First-principles data

* Sr2IrAuC (P4/mmm), P(C), 1 in 6: r2SCAN DOS near EF (about ±0.4 eV) 0.336 states/eV per atom
* Hg (quicksilver) (P63/mmc), Cd(Hg) (site 1 of 2), 25% Cd: r2SCAN c-axis length 10.81 angstrom
* diamond cubic elemental silicon (Fd-3m), (311) face, 9.8 Å film, hydrogen-capped: HISS electron affinity 3.36 eV
* Mn2Fe5 (P-1), (010) face, 10.6 Å film: HSE06 DOS near EF (about ±0.2 eV) 0.289 states/eV per atom, spin polarization near the Fermi level -31.52 %, maximum atom-resolved spin moment 4.125 μB
* NbSn2 (I4/mcm), (101) face, 4.3 Å film: r2SCAN ⟨dNN⟩ 2.689 angstrom, z_max − z_min of the slab's atomic positions 2.533 angstrom, shortest nearest-neighbor distance 2.498 angstrom
* HfZrAsP (R3m): PET-OMat-S (machine-learned potential) cell volume per atom 19.2 Å³ per atom
* MgScAu4Al2 (R-3m): MN12-L DOS near EF (about ±0.4 eV) 0.368 states/eV per atom
* Co3Ni (Pm-3m), (111) face, 8.0 Å film: r2SCAN total magnetic moment per atom 1.57 μB/atom
* ZnTeMoO6 (P21212), Ta(Mo), 1 in 4: r2SCAN+D3(BJ) net magnetic moment of the simulation cell (spin only) 1 μB, maximum atom-resolved spin moment 0.198 μB
* Cd2Hg2S3Se (Pm): PBEsol VRH shear modulus G 15.73 GPa, VRH-averaged elastic modulus E 43.28 GPa, νH 0.376, longitudinal wave speed cL in a polycrystal 3.514 km/s, transverse elastic wave velocity in the polycrystal 1.567 km/s, Debye temperature from elastic constants 177.8 K
* WMoRu3Co3 (P-6m2), Rh(Ru), 1 in 9: AM05 (remark: doubtful: it includes the strain energy of another functional's geometry) energy of substitution -0.41 eV
* Y3ScIn4 (P4/mmm), (110) surface, 5.1 Å film: r2SCAN work function φ 3.55 eV